Within rev-vdW-DF2, a sheet of ordered Hf0.5Ti0.5S3 is found to have an alloy formation energy referenced to the corresponding HfS3 and TiS3 sheets of 10.32 meV atom⁻¹.